Calculated properties

r2SCAN run on Zr4AuC2As (P-6m2), 197Au Mössbauer spectrum finished: Mössbauer quadrupole splitting of gold = -2.44 mm/s, principal EFG component Vzz at the Au site = -23.0 ×10²¹ V/m², quadrupole asymmetry parameter for gold = 0.00
r2SCAN run on BiGaAu₂ (C2/m, no. 12), 197Au Mössbauer spectrum finished: Mössbauer quadrupole splitting of gold = 0.64 mm/s, principal EFG component Vzz at the Au site = 5.97 ×10²¹ V/m², quadrupole asymmetry parameter for gold = 0.24
r2SCAN run on Ba6Au2As (Pnnm), 197Au Mössbauer spectrum finished: Mössbauer quadrupole splitting of gold = 0.77 mm/s, principal EFG component Vzz at the Au site = 7.22 ×10²¹ V/m², quadrupole asymmetry parameter for gold = 0.04
r2SCAN+rVV10 run on Au₂AgCs₆I₃ (C2/m, no. 12), 197Au Mössbauer spectrum finished: Mössbauer quadrupole splitting of gold = -0.05 mm/s, principal EFG component Vzz at the Au site = -0.48 ×10²¹ V/m², quadrupole asymmetry parameter for gold = 0.03
r2SCAN run on IrMn₄Ti₅ (P4/mmm, no. 123), 193Ir Mössbauer spectrum finished: Mössbauer quadrupole splitting of iridium = -1.63 mm/s, principal EFG component Vzz at the Ir site = -10.6 ×10²¹ V/m², quadrupole asymmetry parameter for iridium = 0.00
r2SCAN run on SnPdLa₄ (P2₁/m, no. 11), 119Sn Mössbauer spectrum finished: Mössbauer quadrupole splitting of tin = -0.32 mm/s, principal EFG component Vzz at the Sn site = 3.74 ×10²¹ V/m², quadrupole asymmetry parameter for tin = 0.47
r2SCAN run on ZnIrSr₂ (Amm2, no. 38), 193Ir Mössbauer spectrum finished: Mössbauer quadrupole splitting of iridium = 1.66 mm/s, principal EFG component Vzz at the Ir site = 10.4 ×10²¹ V/m², quadrupole asymmetry parameter for iridium = 0.44
r2SCAN run on Y8Ru3Au2 (Cmmm), 197Au Mössbauer spectrum finished: Mössbauer quadrupole splitting of gold = -0.68 mm/s, principal EFG component Vzz at the Au site = -6.19 ×10²¹ V/m², quadrupole asymmetry parameter for gold = 0.50
r2SCAN run on AuRhNbTa (P4mm, no. 99), 197Au Mössbauer spectrum finished: Mössbauer quadrupole splitting of gold = -1.13 mm/s, principal EFG component Vzz at the Au site = -10.7 ×10²¹ V/m², quadrupole asymmetry parameter for gold = 0.00
r2SCAN run on IrP₃O₉ (Cc, no. 9), 193Ir Mössbauer spectrum finished: Mössbauer quadrupole splitting of iridium = 0.36 mm/s, principal EFG component Vzz at the Ir site = 2.31 ×10²¹ V/m², quadrupole asymmetry parameter for iridium = 0.34
r2SCAN run on Pt₃Ir₂Rh₄ (C2/m, no. 12), 193Ir Mössbauer spectrum finished: Mössbauer quadrupole splitting of iridium = -0.27 mm/s, principal EFG component Vzz at the Ir site = -1.70 ×10²¹ V/m², quadrupole asymmetry parameter for iridium = 0.49
r2SCAN run on AuAg₂PdBa₈ (P2/m, no. 10), 197Au Mössbauer spectrum finished: Mössbauer quadrupole splitting of gold = 0.45 mm/s, principal EFG component Vzz at the Au site = 4.08 ×10²¹ V/m², quadrupole asymmetry parameter for gold = 0.54
r2SCAN run on Zn₄AuCu (C2/m, no. 12), 197Au Mössbauer spectrum finished: Mössbauer quadrupole splitting of gold = 1.77 mm/s, principal EFG component Vzz at the Au site = 16.5 ×10²¹ V/m², quadrupole asymmetry parameter for gold = 0.28
r2SCAN run on IrPd₂O₆ (Pnnm, no. 58), 193Ir Mössbauer spectrum finished: Mössbauer quadrupole splitting of iridium = -3.22 mm/s, principal EFG component Vzz at the Ir site = -20.0 ×10²¹ V/m², quadrupole asymmetry parameter for iridium = 0.53
r2SCAN run on GaIr₃Sc₂ (P6₃/mmc, no. 194), 193Ir Mössbauer spectrum finished: Mössbauer quadrupole splitting of iridium = -4.85 mm/s, principal EFG component Vzz at the Ir site = -28.8 ×10²¹ V/m², quadrupole asymmetry parameter for iridium = 0.77
r2SCAN run on Au₂B₂Se₃S (C2, no. 5), 197Au Mössbauer spectrum finished: Mössbauer quadrupole splitting of gold = 2.36 mm/s, principal EFG component Vzz at the Au site = 21.4 ×10²¹ V/m², quadrupole asymmetry parameter for gold = 0.49
r2SCAN run on InAuCa (P-6m2, no. 187), 197Au Mössbauer spectrum finished: Mössbauer quadrupole splitting of gold = 3.77 mm/s, principal EFG component Vzz at the Au site = 35.5 ×10²¹ V/m², quadrupole asymmetry parameter for gold = 0.00
r2SCAN+rVV10 run on AuRh₂Y₆Te₃ (C2/m, no. 12), 197Au Mössbauer spectrum finished: Mössbauer quadrupole splitting of gold = 1.59 mm/s, principal EFG component Vzz at the Au site = 15.0 ×10²¹ V/m², quadrupole asymmetry parameter for gold = 0.03
r2SCAN run on MgIr3B (R-3m), 193Ir Mössbauer spectrum finished: Mössbauer quadrupole splitting of iridium = -3.64 mm/s, principal EFG component Vzz at the Ir site = -21.9 ×10²¹ V/m², quadrupole asymmetry parameter for iridium = 0.71
r2SCAN run on ZnIr₂Ti₃ (P4/mmm, no. 123), 193Ir Mössbauer spectrum finished: Mössbauer quadrupole splitting of iridium = -1.99 mm/s, principal EFG component Vzz at the Ir site = -12.9 ×10²¹ V/m², quadrupole asymmetry parameter for iridium = 0.00
r2SCAN run on Sn₂AuPt (P-3m1, no. 164), 197Au Mössbauer spectrum finished: Mössbauer quadrupole splitting of gold = -2.33 mm/s, principal EFG component Vzz at the Au site = -22.0 ×10²¹ V/m², quadrupole asymmetry parameter for gold = 0.00
r2SCAN run on AuPd (Pmma, no. 51), 197Au Mössbauer spectrum finished: Mössbauer quadrupole splitting of gold = 0.14 mm/s, principal EFG component Vzz at the Au site = 1.20 ×10²¹ V/m², quadrupole asymmetry parameter for gold = 0.86
r2SCAN run on Al₆IrSr (P4/mmm, no. 123), 193Ir Mössbauer spectrum finished: Mössbauer quadrupole splitting of iridium = 1.33 mm/s, principal EFG component Vzz at the Ir site = 8.60 ×10²¹ V/m², quadrupole asymmetry parameter for iridium = 0.00
r2SCAN run on Zn₅Au₃Ag (P6₃/mcm, no. 193), 197Au Mössbauer spectrum finished: Mössbauer quadrupole splitting of gold = 0.71 mm/s, principal EFG component Vzz at the Au site = 6.30 ×10²¹ V/m², quadrupole asymmetry parameter for gold = 0.64
r2SCAN run on Pd6Ag5Au (Cmmm), 197Au Mössbauer spectrum finished: Mössbauer quadrupole splitting of gold = -0.47 mm/s, principal EFG component Vzz at the Au site = -4.41 ×10²¹ V/m², quadrupole asymmetry parameter for gold = 0.13
r2SCAN run on LaAu3In7 (R-3c), 197Au Mössbauer spectrum finished: Mössbauer quadrupole splitting of gold = -0.99 mm/s, principal EFG component Vzz at the Au site = -9.04 ×10²¹ V/m², quadrupole asymmetry parameter for gold = 0.44
r2SCAN run on AuAs₂ (C2/c, no. 15), 197Au Mössbauer spectrum finished: Mössbauer quadrupole splitting of gold = 3.59 mm/s, principal EFG component Vzz at the Au site = 33.7 ×10²¹ V/m², quadrupole asymmetry parameter for gold = 0.15
r2SCAN run on Be₃AuIr₂ (P4/mmm, no. 123), 197Au Mössbauer spectrum finished: Mössbauer quadrupole splitting of gold = -2.46 mm/s, principal EFG component Vzz at the Au site = -23.2 ×10²¹ V/m², quadrupole asymmetry parameter for gold = 0.00
r2SCAN run on Au₃PtPdBa (P-6m2, no. 187), 197Au Mössbauer spectrum finished: Mössbauer quadrupole splitting of gold = 3.16 mm/s, principal EFG component Vzz at the Au site = 28.5 ×10²¹ V/m², quadrupole asymmetry parameter for gold = 0.53
r2SCAN+rVV10 run on AuAsSe (P2₁/c, no. 14), 197Au Mössbauer spectrum finished: Mössbauer quadrupole splitting of gold = 3.44 mm/s, principal EFG component Vzz at the Au site = 30.9 ×10²¹ V/m², quadrupole asymmetry parameter for gold = 0.54
r2SCAN run on IrNiY₂ (Amm2, no. 38), 193Ir Mössbauer spectrum finished: Mössbauer quadrupole splitting of iridium = 2.41 mm/s, principal EFG component Vzz at the Ir site = 15.0 ×10²¹ V/m², quadrupole asymmetry parameter for iridium = 0.52
r2SCAN run on AuMoTi₂ (P4/mmm, no. 123), 197Au Mössbauer spectrum finished: Mössbauer quadrupole splitting of gold = -2.93 mm/s, principal EFG component Vzz at the Au site = -27.6 ×10²¹ V/m², quadrupole asymmetry parameter for gold = 0.00